1. CrPdLiO4 (space group Imma): r²SCAN+U bulk modulus B0 65 GPa
2. TcMnO3 (space group Pnma): r²SCAN+U bulk modulus B0 203 GPa
3. LuS2 (space group C2/m): r²SCAN bulk modulus B0 44 GPa
4. RhAsS (space group P213): r²SCAN+rVV10 bulk modulus B0 161 GPa